Simulation summary

Compound & Method & Electron mobility at 300 K (mean over directions) [cm²/(V s)] & Hole mobility at 300 K (mean over directions) [cm²/(V s)] \\
\hline
half-Heusler SnPdZr & PBEsol on HSE06 bands with spin–orbit coupling & 238.6 & 121.3 \\